Compound	Space group	Case	Functional	Remark	Overall reaction energy per atom removed [eV]
InF$_{3}$(01$\bar{1}$2)	-	reaction In* + 3 F* + 3 SiI4(g) → In vacancy + InI3(g) + 3 SiFI3(g) at a top In atom (originally bonded to 6 F), cell area 1.17 nm²	rev-vdW-DF2//r2SCAN+rVV10	r2SCAN+rVV10 missed its lab check on which materials etch	0.03
bulk crystalline BaF$_{2}$	Fm-3m	etch reaction BaF2(s) + Hacac(g) → BaF(acac)(g) + HF(g)	r2SCAN+rVV10	-	3.78
HfF$_{4}$(100)	-	reaction Hf* + 4 F* + 2 CH3SH(g) → Hf vacancy + HfF2(SCH3)2(g) + 2 HF(g) at a top Hf atom (originally bonded to 6 F), cell area 1.52 nm²	RPBE//r2SCAN+rVV10	r2SCAN+rVV10 missed its lab check on which materials etch	2.79
bulk ZnF2	P42/mnm	etch reaction ZnF2(s) + 2 HBr(g) → ZnBr2(g) + 2 HF(g)	RPBE//r2SCAN+rVV10	only r2SCAN+rVV10 has a lab check's verdict	-0.28
HfF$_{4}$(100)	-	reaction Hf* + 4 F* + 4 Si(CH3)3(OCH3)(g) → Hf vacancy + Hf(OCH3)4(g) + 4 SiF(CH3)3(g) at a top Hf atom (originally bonded to 6 F), cell area 1.52 nm²	rev-vdW-DF2//r2SCAN+rVV10	r2SCAN+rVV10 missed its lab check on which materials etch	2.46
α-AlF$_{3}$(01$\bar{1}$2) at the pentacoordinated surface site	-	reaction Al* + 3 F* + 3 SiH4(g) → Al vacancy + AlH3(g) + 3 SiH3F(g) at a top Al atom (originally bonded to 5 F), cell area 1.92 nm²	ωB97M-V//r2SCAN+rVV10	r2SCAN+rVV10 missed its lab check on which materials etch	7.20
bulk crystalline CoCl$_{2}$	R-3m	etch reaction CoCl2(s) + HNMe2(g) → CoCl(NMe2)(g) + HCl(g)	rev-vdW-DF2//r2SCAN+rVV10	only r2SCAN+rVV10 has a lab check's verdict	2.60
β-ZrF$_{4}$($\bar{1}$11) surface	-	reaction Zr* + 4 F* + 2 Zn(C2H5)2(g) → Zr vacancy + ZrF2(C2H5)2(g) + 2 ZnF(C2H5)(g) at a top Zr atom (originally bonded to 6 F), cell area 1.80 nm²	RPBE//r2SCAN+rVV10	r2SCAN+rVV10 missed its lab check on which materials etch	3.05
non-crystalline AlOF	-	reaction Al* + 3 F* + H2(g) → Al vacancy + AlHF2(g) + HF(g) at a top Al atom (originally bonded to 4 F and 2 O), surface: rebuilt, cell area: 1.39 nm²	r2SCAN+rVV10	this method missed its lab check on which materials etch; one site of one small amorphous model	7.21
fluorinated bixbyite Y2O3(111), with 3.1 F per nm²	-	reaction Y* + 3 F* + HCl(g) → Y vacancy + YF2Cl(g) + HF(g) at a top Y atom (originally bonded to 3 O and 3 F), 1.94 nm² cell	r2SCAN+rVV10	this method missed its lab check on which materials etch	8.74
bare amorphous Al2O3	-	reaction Al* + 3 Hhfac(g) → Al vacancy holding 3 H + Al(hfac)3(g) at a top Al atom (originally bonded to 3 O), 1.11 nm² cell	HSE06-D3(BJ)//r2SCAN+rVV10	r2SCAN+rVV10 missed its lab check on which materials etch; one patch of a glass that a learned potential made	-3.92
bulk copper	Fm-3m	etch reaction Cu(s) + HCOOH(g) → Cu(HCOO)(g) + 0.5 H2(g)	RPBE//r2SCAN+rVV10	only r2SCAN+rVV10 has a lab check's verdict	2.37
fluorinated wurtzite ZnO(10-10), with 11.9 F per nm²	-	reaction Zn* + 2 F* + 2 NH3(g) → Zn vacancy + ZnF2(NH3)2(g) at a top Zn atom (originally bonded to 4 F and 1 O), 1.34 nm² cell	HSE06-D3(BJ)//r2SCAN+rVV10	not checked against measurements; the surface is metastable, as it has a lower form	0.87
MnCl2(10-14)	-	reaction Mn* + 2 Cl* + PMe3(g) → Mn vacancy + MnCl2(PMe3)(g) at a top Mn atom (originally bonded to 5 Cl), 1.58 nm² cell	RPBE//r2SCAN+rVV10	not checked against measurements	0.25
bulk iridium	Fm-3m	etch reaction Ir(s) + 2 HCl(g) + 2 CO(g) → IrCl2(CO)2(g) + H2(g)	RPBE//r2SCAN+rVV10	only r2SCAN+rVV10 has a lab check's verdict; a structure isn't fully relaxed	-0.55
fluorinated anatase TiO$_{2}$(101) surface bearing 10.3 F per nm²	-	reaction Ti* + 4 F* + CH4(g) → Ti vacancy + TiF3(CH3)(g) + HF(g) at a top Ti atom (originally bonded to 4 O and 2 F), cell area 1.16 nm²	HSE06-D3(BJ)//r2SCAN+rVV10	r2SCAN+rVV10 missed its lab check on which materials etch	5.57
adsorbate-free amorphous HfO$_{2}$	-	reaction Hf* + 4 Hhfac(g) → Hf vacancy holding 4 H + Hf(hfac)4(g) at a top Hf atom (originally bonded to 5 O), cell area 1.19 nm²	r2SCAN+rVV10	this method missed its lab check on which materials etch; one patch of a glass that a learned potential made	-4.68
non-crystalline HfOF$_{2}$	-	reaction Hf* + 4 F* + 3 SiBr4(g) → Hf vacancy + HfFBr3(g) + 3 SiFBr3(g) at a top Hf atom (originally bonded to 6 F), cell area 1.39 nm²	RPBE//r2SCAN+rVV10	r2SCAN+rVV10 missed its lab check on which materials etch; one site of one small amorphous model	0.08
bulk NiCl2	R-3m	etch reaction NiCl2(s) + HI(g) → NiClI(g) + HCl(g)	HSE06-D3(BJ)//r2SCAN+rVV10	only r2SCAN+rVV10 has a lab check's verdict	2.33
CuCl$_{2}$(001)	-	reaction Cu* + 2 Cl* + 2 CH3CN(g) → Cu vacancy + CuCl2(CH3CN)2(g) at a top Cu atom (originally bonded to 4 Cl), cell area 1.67 nm²	RPBE//r2SCAN+rVV10	not checked against measurements; a lower magnetic state may exist; its electronic state is in doubt	0.66
bulk crystalline CuI	F-43m	etch reaction CuI(s) + CO(g) → CuI(CO)(g)	rev-vdW-DF2//r2SCAN+rVV10	only r2SCAN+rVV10 has a lab check's verdict	0.39
MgF$_{2}$(110)	-	reaction Mg* + 2 F* + SiI4(g) → Mg vacancy + MgFI(g) + SiFI3(g) at a top Mg atom (originally bonded to 5 F), cell area 1.58 nm²	HSE06-D3(BJ)//r2SCAN+rVV10	r2SCAN+rVV10 missed its lab check on which materials etch	5.19
bulk SnF4	I4/mmm	etch reaction SnF4(s) + HCOOH(g) → SnF3(HCOO)(g) + HF(g)	RPBE//r2SCAN+rVV10	only r2SCAN+rVV10 has a lab check's verdict	0.27
bulk crystalline LaF$_{3}$	P-3c1	etch reaction LaF3(s) + Hhfac(g) → LaF2(hfac)(g) + HF(g)	r2SCAN+rVV10	-	4.06